Pt$_{2}$TiCu$_{9}$ (P4/mmm, No. 123) was studied in optB86b-vdW, where its calculated band gap E$_{g}$ equals 0.00 eV.

BeSiAs$_{2}$ (R3m, No. 160) was studied in PET-MAD-S 1.6 (machine-learned potential), where its E$_{f}$ equals -0.24 eV/atom.

Within PET-OMat-S (machine-learned potential), VNiSi (F$\bar{4}$3m, No. 216) (on the lattice of TaNiSi) is found to have a lowest zone-center optical phonon frequency (negative if imaginary) of 229.0 1/cm.

Sr$_{4}$AlVO$_{8}$ (C2/m, No. 12) was studied in r2SCAN (remark: doubtful), where its hole effective mass m$_{h}$* harmonically averaged over directions equals 3.541 m_0.